Task: estimate the r2SCAN molecular dynamics result for the recoil ejection of O from the surface of monolayer of MoS2, then modified (added O: 0.7 per nm²) (outermost O atom with 1 O-S bond to the surface, recoil along the outward surface normal, 1.40 nm² cell, 0 K) (remark: not checked against measurements).
Answer: outward kinetic energy left to the O once it has escaped (estimated after a recoil of 4.231 eV) 0.21 eV, outward kinetic energy left to the O once it has escaped (estimated after a recoil of 4.409 eV) 0.48 eV, outward kinetic energy left to the O once it has escaped (estimated after a recoil of 4.594 eV) 0.68 eV and outward kinetic energy left to the O once it has escaped (estimated after a recoil of 4.989 eV) 1.08 eV

Task: estimate the transition-state theory on optB88-vdW//r2SCAN+rVV10 (no better than guessing on published processes) result for the initial uptake of bis(tert-butylimido)bis(dimethylamido)molybdenum with no inhibitor on clean Ru(0001) compared with amorphous SiO2 with an OH density of 4.1 nm⁻² (precursor gas at 10 Pa) (remark: r2SCAN+rVV10 missed its lab check on sticking probabilities; first steps on ideal surfaces, not a film's selectivity; one patch of a glass that a learned potential made; the slab has a lower form; this approach missed its lab check on selectivity; uptake on Ru(0001) may be too high; uptake on SiO2 may be too high).
Answer: log10 of the uptake rate on Ru(0001) over that on SiO2 (150 °C) 0.0, log10 of the uptake rate on Ru(0001) over that on SiO2 (250 °C) 0.0 and log10 of the uptake rate on Ru(0001) over that on SiO2 (350 °C) 0.0

Task: estimate the ωB97M-V/SMD//B3LYP-D4 with no outer waters result for NH2OH binding to [Al(H2O)6]³⁺ in water (giving [Al(NH2OH)(H2O)5]³⁺ + H2O) (ligand, in any protonation state: hydroxylamine) (remark: this method missed its lab check; the method's mean absolute error on like measurements is 8.1 log units).
Answer: log10 of the binding constant at 25 °C 4.9 and standard Gibbs energy of reaction at 25 °C -28.2 kJ/mol

Task: estimate the HSE06 on r2SCAN+rVV10 geometries result for Sb-substituted Pbca ZrO2 (antipolar orthorhombic), Sb/(all cations) = 12.5%, compensating O vacancy site fraction = 3.12% (no applied stress, one SQS realization with cell contents Zr28Sb4O62) (remark: not checked against measurements).
Answer: calculated band gap (counting any defect levels) 3.1 eV

Q: What does PBEsol (partly with r2SCAN force constants) + T-matrix and Boltzmann transport give for Ge on Sn's site in rutile SnO2 (space group P42/mnm) (neutral, averaged over directions) (remark: the same calculation in r2SCAN missed its lab check)?
A: The lattice thermal conductivity at 300 K (1e17 defects/cm³) is 38.4 W/(m K), the lattice thermal conductivity at 300 K (1e18 defects/cm³) is 38.3 W/(m K), the lattice thermal conductivity at 300 K (1e19 defects/cm³) is 37.9 W/(m K), the lattice thermal conductivity at 300 K (1e20 defects/cm³) is 34.8 W/(m K) and the lattice thermal conductivity at 300 K (1e21 defects/cm³) is 23.1 W/(m K).

Q: What does r2SCAN+rVV10 give for the reaction H(g) + Cl* → HCl(g) (abstraction by a radical) at a surface Ge atom next to Ge on Cl/Si(001)-(2×1) (2.36 nm² surface cell)?
A: The H-Cl distance at the transition state (a bond that the reaction forms) is 1.94 Å, the Ge-Cl distance at the transition state (a bond that the reaction breaks) is 2.22 Å and the lower bound on the transition state's imaginary frequency is 428 cm-1.

Q: What does HSE06 hybrid DFT give for the point defect W_Hf in monoclinic HfO2 (N↑ − N↓ equivalent to 1 μB at q = +1 and 2 μB at q = 0)?
A: The mass-weighted displacement ΔQ between the charge states (+1/0) is 1.76 amu^½ Å and the largest displacement of an atom between the charge states (+1/0) is 0.11 Å.

Q: What does LAK + Boltzmann transport give for face-centered cubic Rh(100) with a commensurate 1×1 adlayer of atomic oxygen (one atom per cell) (1×1 lateral periodicity) (remark: the same calculation in r2SCAN missed its lab check; the layer's order was imposed; the layer has no moiré or disorder to scatter from)?
A: The diffuseness 1 - p of electron scattering (share of drift momentum lost, 0 if specular) is 0.414 and the added resistivity times thickness per surface of a thick film is 2.73 μΩ cm nm.